We ran r2SCAN+U on monoclinic Y2NiB4O10 in P21/c, #14 and found that its incompressibility is 208 GPa.
We ran r2SCAN on orthorhombic W-Fe-Al compound WFe6Al5 in Cmmm, #65 and found that its incompressibility is 122 GPa.